crystal  functional  Mo-Cl distance in the transition state (breaking bond) [Å]  magnitude of the transition state's imaginary frequency (rigid slab) [cm-1]  net Bader charge on the adsorbate in the transition state [e]  zero-point correction to the forward barrier [eV]
the reaction MoOCl* → MoO* + Cl* on Mo/Si-terminated tetragonal MoSi2(110)  rev-vdW-DF2  4.53  62  -1.17  -0.02